First-principles data

PBEsol run on HfWTi2O8 (C222) finished: E_form = -2.89 eV atom⁻¹
PBE run on Ta2VO6 (P-421m) finished: E_form = -2.65 eV atom⁻¹
PBEsol run on BaSrTi2O6 (P4/mmm) finished: E_form = -3.25 eV atom⁻¹
LDA run on FeSb2 (Pnnm), started as Pnn2 (remark: doubtful: it includes the strain energy of another functional's geometry) finished: E_form = -0.02 eV atom⁻¹ [experimental value: formation enthalpy -15.1 kJ/mol (298 K)]
rVV10 run on C3 Ge5 (Amm2) (remark: doubtful: it includes the strain energy of another functional's geometry) finished: E_form = 0.87 eV atom⁻¹
LDA run on Nb2 S3 Se1 (P-3m1) (remark: doubtful: it includes the strain energy of another functional's geometry) finished: E_form = -1.28 eV atom⁻¹
PBE run on Pb2 Sb2 Te5 (Cm) (remark: doubtful: it includes the strain energy of another functional's geometry) finished: E_form = -0.18 eV atom⁻¹
MACE-MPA-0 (machine-learned potential) run on O3 Pb1 Zr1 (I4/m) finished: E_form = -2.57 eV atom⁻¹
PBE run on ZrTiN2 (R-3m) finished: E_form = -1.71 eV atom⁻¹
PET-OMat-S (machine-learned potential) run on C1 N2 Ti3 (Immm) finished: E_form = -1.51 eV atom⁻¹
SCAN run on Ga3 In5 Se8 (C2) (remark: doubtful: it includes the strain energy of another functional's geometry) finished: E_form = -0.48 eV atom⁻¹
LAK run on Se4 Ti1 Zr1 (P-4m2) (remark: doubtful: it includes the strain energy of another functional's geometry) finished: E_form = -0.95 eV atom⁻¹
PBEsol run on Bi2 Pd1 Pt1 Sc2 (R3m) finished: E_form = -0.91 eV atom⁻¹
PBE run on Al1 As1 Ga2 Sb2 (Imm2) finished: E_form = -0.23 eV atom⁻¹
LAK run on Ge3 Pb1 (P3m1) (remark: doubtful: it includes the strain energy of another functional's geometry) finished: E_form = 0.23 eV atom⁻¹
r2SCAN+D3(BJ) run on In3As2Sb (P2/m) (remark: doubtful: it includes the strain energy of another functional's geometry) finished: E_form = -0.10 eV atom⁻¹